Calculated properties

4H-SiC (P63mc), Be on Si's site next to Be on Si's site, 4H polytype, charge -1, spin 1/2, on the hexagonal site of Si and the hexagonal site of Si, about C1 symmetry, nucleus: C with 4 Si at 1.88 to 1.93 Å, 2.96 Å from the atom with the most spin by PBEsol on HSE06 geometries => ¹³C Fermi contact term a 7.95 MHz, ¹³C anisotropic hyperfine parameter b (A∥ = a + 2b) 6.18 MHz, atomic spin population (Voronoi partitioning) 0.058 electrons
diamond (C), Be–B complex (Be_C–B_C), charge 0, spin 1/2, about Cs symmetry, nucleus: C with 3 C at 1.49 to 1.54 Å and 1 Be at 1.60 Å, 2.76 Å from the atom with the most spin, mean of 2 alike by DFT-HSE06 (remark: probably depends on the cell's size) => ¹³C Fermi contact term a 9.39 MHz, ¹³C anisotropic hyperfine parameter b (A∥ = a + 2b) 7.61 MHz, atomic spin population (Voronoi partitioning) 0.055 electrons, Ns↑ − Ns↓ in the atom's PAW sphere 0.003 electrons, integrated p spin density inside the atomic PAW sphere 0.038 electrons